Calculated properties

[r2SCAN+SOC] RbLiTeCl6 (space group P312), (11-20) surface, 6.6 Å film (remark: doubtful: it includes the strain energy of another functional's geometry): surface energy per unit area = 0.21 J m-2
[PBEsol] Ni₄Te₃SO₄ (space group I4mm, tetragonal) (remark: doubtful: the cell and its end members may not have kept one structure): mixing energy relative to NiTeO and NiSO in the P4/nmm structure = -9.761 meV per atom
[LDA] V (vanadium metal) (space group Im3̄m, cubic), (1 1 1) slab, 3.4 Å film: work function = 4.53 eV; vs experimental value: V (Im-3m): work function = 4.45 eV (polycrystal, preferred literature value)
[HSE06] Y₃O₄Br (space group Cmcm, orthorhombic), I(Br) center, 16.7% I: lattice constant a = 4.072 Å, b-axis length = 11.72 Å, c = 11.60 Å, mean dopant–neighbour distance over the 24 closest atoms = 3.617 Å, ΔV_atom/V_atom = 0.542 %
[BEEF-vdW] Co₃Ga₂Al₂(101̄1) surface (space group R3̄m, rhombohedral), 10.2 Å film: density of states N(E) averaged over approximately E_F ± 0.2 eV = 0.601 states/eV per atom, DOS spin polarization near E_F = -6.16 %, maximum spin magnetic moment on a single atom = 0.956 μ_B
[r2SCAN+SOC] Ca₂BiSb(112̄0) surface (space group R3m, rhombohedral), 7.3 Å film: ionization potential (IP) = 3.78 eV
[PBEsol] Pd3TeS2 (space group R32): calculated band gap E_g = 0.00 eV
[PET-OMat-S (machine-learned potential)] PdCu₄Sb (space group F4̄3m, cubic), Co(Cu) center, 1 in 16: substitutional energy = 0.57 eV
[r2SCAN] MgTaRu₂ (space group Fm3̄m, cubic): density of states N(E) averaged over approximately E_F ± 0.4 eV = 0.700 states/eV per atom
[PBEsol] Mo₂Cr(0001) surface (space group P3̄m1, trigonal), 13.2 Å film: surface energy per unit area = 3.27 J m-2
[PBEsol+SOC] scheelite-type barium molybdate(VI) (space group I4₁/a, tetragonal), Sn(Mo) center, 1 in 8: net μ_spin per cell = 2.005 μ_B, maximum spin magnetic moment on a single atom = 0.332 μ_B, largest magnitude of the atomic orbital moment μ_L = 0.001 μ_B
[BEEF-vdW] VPtSe₄ (space group C2/m, monoclinic), two-dimensional crystal, 1 layer (remark: doubtful: it includes the strain energy of another functional's geometry): enthalpy of formation = -0.40 eV/atom